First-principles data

Formula  Symmetry  Case  Method  Remark  Theoretical band gap [eV]  measured
CsRb2MgBr5  Immm  +1.5% biaxial strain in the (100) plane, other dimensions held  r²SCAN+D3(BJ)  -  4.49  -
Ca4S3Se  Pm-3m  -  HSE06  -  3.32  -
GaAlAs2  P3m1  +1% biaxial strain in the (0001) plane  r²SCAN0  -  2.32  -
LuSc3S4F4  I4mm  +1.5% biaxial strain in the (110) plane  r²SCAN+SOC  -  1.08  -
Sr4As2HBr  R-3m, No. 166  -  TPSS  -  1.55  -
Sr2ZnBi2  Cmc21, No. 36  -  TASK  -  0.81  -
Sn3Pb3Si2  P3m1, No. 156  (0001) plane strained biaxially by -0.5%  SCAN  -  0.00  -
V2In  I4/mmm, No. 139  (001) plane strained biaxially by -1%  LDA  -  0.00  -
Hf4Si3Ge  Pmm2, No. 25  -  HSE06  -  0.00  -
NaLuO2  R3m  on the lattice of NaScO2  HSE06  doubtful: two programs disagree under PBEsol  5.94  -
ScAl5N6  P-4m2, No. 115  (110) plane strained biaxially by +1.6%  evGW@r²SCAN  -  4.53  -
ScZrRuAu  P4mm, No. 99  -  LDA  -  0.00  -
Sn2Se3  R-3m  on the lattice of Sn2Te3  LDA  -  0.00  -
chalcopyrite AgAlS2  I-42d  +2.4% biaxial strain in the (001) plane  HSE06  -  3.10  unstrained AgAlS2 (chalcopyrite, I-42d): band gap = 3.13 eV
Cs2MoCl5  P4/mmm  -  vdW-DF2  not the ground state  0.36  -
Ga2Al2AsBi3  P3m1  -  HSE06  -  0.00  -
CuGaSSe  I212121, No. 24  -  PBE0  -  2.39  CuGaSSe (I-42d): optical gap = 1.92 eV (absorption)
TiRh2In  Fm-3m, No. 225  cell parameters taken from MgRh2In  SG4  -  0.00  -
ZrTi2SnS8  P2/m  +1.5% biaxial strain in the (001) plane  LDA  -  0.00  -
MnCu8  I4/mmm, No. 139  -  PBEsol  not the ground state  0.00  -
SnSbO2I  I4mm, No. 107  -  r²SCAN  -  1.58  -
Te2Se  R3m, No. 160  under 0.5 GPa  MN15  -  1.77  -
Nb3Se2Te4  P3m1  at 1 GPa  HSE06  -  0.00  -
Cs2Na2OIBr  I4mm, No. 107  -  LDA  -  1.40  -
SrCaYAgSe4  P2/m, No. 10  +1.6% (001) biaxial strain, out-of-plane dimension fixed  PBE0  -  2.62  -
LiNbO3-type MgTiO3  R3c, No. 161  -  HSE06  -  5.10  MgTiO3 (R-3): band gap = 3.7 eV (298 K)
In2Si2S3O3  P1, No. 1  uniaxially strained by +1% along [001]  B3PW91  -  3.09  -
CaBa4Se3S2  Cm  on the lattice of CaPb4Se3S2  sX-LDA  -  2.08  -
Al3As2Sb  I-4m2, No. 119  (110) plane strained biaxially by +2.25%  DD-PBE0  -  1.42  -
SrAgIn  Imm2, No. 44  (001) plane strained biaxially by -2.25%  r²SCAN  -  0.00  -
WPd2Ag  P4/mmm, No. 123  (001) plane strained biaxially by +0.75%  HSE06  -  0.00  -
Ca2Rh3As  R-3m, No. 166  (0001) plane strained biaxially by +1%  HSE06  -  0.00  -